At the r²SCAN with semicore states level, an O atom (bonded to 1 In and 2 Zn at 1.87 to 1.99 Å) in amorphous multicomponent oxide with In, Ga and Zn cations in a mole ratio of 1:2:1 (defect-free quenched configuration #8) (remark: such values missed their lab check; a learned potential made the glass) shows a ¹⁷O C_Q of 5.72 MHz.
According to r²SCAN, an O atom (bonded to 3 In and 1 Ga; 3.34 Å from the defect) at an O vacancy holding one H (charge +1; as H on metal; the missing O was bonded to 3 In and 1 Ga; nearest metals In at 2.0 Å, In at 2.1 Å, Ga at 2.4 Å, In at 2.6 Å and In at 3.8 Å) in amorphous In-Ga oxide (In:Ga = 1:1) (remark: such values missed their lab check; a learned potential made the glass; the sign means little, as η is near 1) has a ¹⁷O C_Q of 2.46 MHz and an EFG asymmetry parameter η of 0.99.
At the r²SCAN level, an O atom (bonded to 1 In, 1 Ga and 1 Zn; to 1 In, 1 Ga and 2 Zn without the defect; 2.55 Å from the defect) at an O vacancy (charge 0; the missing O was bonded to 2 In, 1 Ga and 1 Zn; nearest metals In at 2.3 Å, In at 2.4 Å, Zn at 2.5 Å, Ga at 3.0 Å and Zn at 3.2 Å) in amorphous In-Ga-Zn oxide (In:Ga:Zn = 2:1:3) (remark: such values missed their lab check; a learned potential made the glass) shows a ¹⁷O C_Q of 5.92 MHz and an EFG asymmetry parameter η of 0.20.
At the HSE06 on r²SCAN geometries level, an O atom (bonded to 4 Zn; 3.22 Å from the defect) at an O vacancy holding one H (charge -1; as H on metal; the missing O was bonded to 2 In and 2 Zn; nearest metals Zn at 2.1 Å, In at 2.2 Å, In at 2.3 Å, Zn at 2.8 Å and Zn at 3.0 Å) in amorphous InZnO_x (In/Zn = 1/3) (remark: such values missed their lab check; a learned potential made the glass; it may ionize in a larger cell; metals trap two of the electrons, and in HSE06 such forms are almost never as stable as charge +1) shows a ¹⁷O C_Q of -1.42 MHz.
At the LAK on r²SCAN geometries level, an O atom (bonded to 2 In and 2 Zn; 3.81 Å from the defect) (the lower in coupling of 2 such) at an O vacancy (charge +2; the missing O was bonded to 1 In, 1 Ga and 1 Zn; nearest metals Zn at 1.8 Å, Ga at 2.0 Å, In at 2.6 Å, In at 3.3 Å and In at 3.4 Å) in amorphous In-Ga-Zn oxide (In:Ga:Zn = 3:1:2) (remark: such values missed their lab check; a learned potential made the glass; the structure isn't a minimum in HSE06) shows a ¹⁷O C_Q of -2.95 MHz.
According to r²SCAN with semicore states, an O atom (bonded to 4 In at 2.12 to 2.40 Å) in In2O3 in the amorphous phase (defect-free quenched configuration #7) (remark: such values missed their lab check; a learned potential made the glass) has a ¹⁷O C_Q of 3.40 MHz.
At the LAK on r²SCAN geometries level, an O atom (bonded to 1 Ga and 2 Zn; 3.35 Å from the defect) at interstitial H (charge -1; as a hydroxyl; nearest metals Ga at 2.3 Å, Ga at 2.4 Å, In at 2.8 Å, In at 2.8 Å and Zn at 2.9 Å) in amorphous multicomponent oxide with In, Ga and Zn cations in a mole ratio of 1:1:2 (remark: such values missed their lab check; a learned potential made the glass; it may ionize in a larger cell; metals trap two of the electrons, and in HSE06 such forms are almost never as stable as charge +1; includes a lasting rearrangement of the glass) shows a ¹⁷O C_Q of 4.23 MHz.
According to r²SCAN, an O atom (bonded to 3 Ga; 3.83 Å from the defect) at interstitial H (charge -1; as H on metal; nearest metals Zn at 1.6 Å, Zn at 1.7 Å, Zn at 2.8 Å, Ga at 3.0 Å and Zn at 3.1 Å) in amorphous Ga-Zn oxide (Ga:Zn = 2:1) (remark: such values missed their lab check; a learned potential made the glass; usually not the lowest form at this charge) has a ¹⁷O C_Q of 5.75 MHz and an EFG asymmetry parameter η of 0.17.